DFT results

When O vacancy with 2 added F atoms near the amorphous SiO2/amorphous InGaZnO4 interface (in the amorphous InGaZnO4, 3.1 Å away from interface 2) is calculated with r²SCAN (remark: one site in one model; not checked against measurements), the binding energy (positive if bound) relative to 2 separate atoms of interstitial F 5.1 Å into the amorphous InGaZnO4, Fermi level at the CBM of amorphous InGaZnO4 is 2.85 eV.